DFT results

Compound  Space group  Case  Theory  Remark  Result
Cu5Co2  No. 12  -  DFT-r2SCAN  -  N(E) within ~0.2 eV of E_F 0.502 states/eV per atom; spin polarization ratio near the Fermi energy -42.43 %; maximum site-projected spin moment 1.889 μB
Sn4PdIr2  No. 166  (10-11)-oriented surface, 10.8 Å film  DFT-HSE06  -  N(E) within ~0.2 eV of E_F 0.443 states/eV per atom
D022 Al3V  -  Li(V) defect, 1 in 9  DFT-r2SCAN  -  substitution energy E_sub 1.56 eV
ordered PbSnSe0.25Te1.75  No. 8  Pb(Te)⁰ defect (site 1 of 7), 48-atom cell  DFT-r2SCAN  doubtful: the cells may differ in a second way, such as a distortion that only some of them made, so their differences needn't come from the stated change  mean outward relaxation of the nearest neighbours around the defect -0.040 angstrom; max. displacement of host atoms 0.248 angstrom
Nb2YB6  No. 191  -  DFT-PBEsol  -  elastic constant C33 412.1 GPa; elastic constant C44 235.4 GPa; Poisson's ratio ν_H in the Hill approximation 0.171; aggregate compressional wave velocity V_P 9.203 km/s; v_t (polycrystal) 5.797 km/s; Debye temperature from elastic wave velocities 887.5 K
TaTlF6  No. 225  Zr(Ta) defect, 1 in 4  DFT-HSE06  doubtful: it includes the strain energy of another functional's geometry  substitution energy E_sub 1.75 eV
ScOCl  No. 59  -  SevenNet-l3i5+D3(BJ) (machine-learned potential)  -  volume 18.7 Å³/atom
SrNiF6  R-3m  (11-20) surface, 3.6 Å film  r2SCAN+rVV10  -  ionization potential 9.05 eV
NiCoAs  No. 216  (110)-oriented surface, 5.7 Å film  WC  -  theoretical E_gap 0.00 eV
GeBi2Te4  No. 166  Sc(Ge) defect, 1 in 4  DFT (LDA)  doubtful: it includes the strain energy of another functional's geometry  substitution energy E_sub -2.08 eV
Ni5Fe2  No. 15  (110)-oriented surface, 8.0 Å film  r2SCAN+rVV10  doubtful: it includes the strain energy of another functional's geometry  γ_surf 2.77 J m-2
AlRh3  No. 127  Co(Rh) defect (12-fold site), 1 in 24  DFT-PBEsol  -  N(E) within ~0.4 eV of E_F 0.890 states/eV per atom; spin polarization ratio near the Fermi energy -4.35 %; net spin magnetic moment per cell 0.912 μB; maximum site-projected spin moment 0.977 μB